Compound; System; Method; Scissile Ir–C bond distance [angstrom]; Mayer bond order of the Ir–C bond broken in the reaction; Scissile H–O bond distance [angstrom]; Mayer bond order of the H–O bond broken in the reaction; Ir–O distance (bond formed in the reaction) [angstrom]; Mayer bond order of the Ir–O bond formed in the reaction
reactant complex of the gas-phase protolysis Ir(CH2CHCHCH2)Cp + HCOOH → Ir(CH2CHCHCH2)(HCOO) + CpH; 2S+1 = 1; ωB97X-D3(BJ); 2.19; 2.18; 0.99; 0.86; 3.43; 0.00